First-principles data

Calculations on SnWSe2Te2 in P3m1 with rVV10 yield a density of states within about 0.2 eV of the Fermi energy of 0.338 states/eV per atom. Calculations on LaPdIn2Si in Imm2 with HISS yield a density of states within about 0.2 eV of the Fermi energy of 0.186 states/eV per atom. With HISS, we obtain for MoGe in P213 a density of states within about 0.2 eV of the Fermi energy of 0.451 states/eV per atom. Calculations on NbRuNiAl in I-4m2 (at 6 GPa) with PBEsol yield a density of states within about 0.2 eV of the Fermi energy of 0.635 states/eV per atom and an average vF of 2.365 10⁵ m/s. With PBEsol, we obtain for NiGaGe in P4/nmm a density of states within about 0.2 eV of the Fermi energy of 0.388 states/eV per atom, a GH of 56.21 GPa, an isotropic Young's modulus in the Voigt–Reuss–Hill (VRH) scheme of 145.1 GPa, a C11 of 176.8 GPa, a C12 of 74.68 GPa and a C13 of 72.02 GPa. Calculations on TaRh2 in Cmmm (+1.6% biaxial strain in the (001) plane) with r2SCAN+SOC yield a density of states within about 0.2 eV of the Fermi energy of 0.430 states/eV per atom, a ΔE vs. the undeformed cell of 8.666 meV per atom and an average in-plane normal stress (+ tensile, − compressive) of 5.777 GPa. Calculations on Cu in Fm-3m with SCAN+rVV10 yield a density of states within about 0.2 eV of the Fermi energy of 0.282 states/eV per atom, an average vF of 11.44 10⁵ m/s, an isotropically averaged Drude plasma energy of 9.353 eV and a product of resistivity and electron mean free path, averaged over directions of 6.469 10⁻¹⁶ Ω m². In experiments on it, the plasma energy is 9.3 eV (bulk). Calculations on Ni2PdS4 in Cmmm (at 3 GPa) with optB88-vdW yield a density of states within about 0.2 eV of the Fermi energy of 0.556 states/eV per atom. With N12-SX, we obtain for B2 CoGa in Pm-3m a density of states within about 0.2 eV of the Fermi energy of 0.256 states/eV per atom and an average vF of 5.519 10⁵ m/s. With PBEsol, we obtain for ordered Zr0.5Ti0.5As in P-6m2 a density of states within about 0.2 eV of the Fermi energy of 0.372 states/eV per atom, a GH of 73.40 GPa, an isotropic Young's modulus in the Voigt–Reuss–Hill (VRH) scheme of 185.3 GPa, a C11 of 190.4 GPa, a C12 of 88.30 GPa and a C13 of 99.76 GPa. Calculations on ScAg2Ga2 in I4/mmm with HSE12s yield a density of states within about 0.2 eV of the Fermi energy of 0.501 states/eV per atom. With LDA, we obtain for ScNi4Pb in Cmmm a density of states within about 0.2 eV of the Fermi energy of 0.895 states/eV per atom. Calculations on LaAgZn2 in R3m with r2SCAN yield a density of states within about 0.2 eV of the Fermi energy of 0.813 states/eV per atom, an average vF of 3.766 10⁵ m/s, an isotropically averaged Drude plasma energy of 4.493 eV, a free-carrier plasma energy in the ab plane of 5.164 eV, a ħω_p,c of 2.691 eV and a product of resistivity and electron mean free path, averaged over directions of 12.83 10⁻¹⁶ Ω m². With vdW-DF-cx, we obtain for fluorite-type platinum dialuminide a density of states within about 0.2 eV of the Fermi energy of 0.396 states/eV per atom and an average vF of 9.910 10⁵ m/s. Calculations on Nb4C3N in P4/mmm (on the lattice of Hf4C3N) with rSCAN yield a density of states within about 0.2 eV of the Fermi energy of 0.448 states/eV per atom. Calculations on Au2InCuSb2 in R3m with r2SCAN yield a density of states within about 0.2 eV of the Fermi energy of 0.431 states/eV per atom.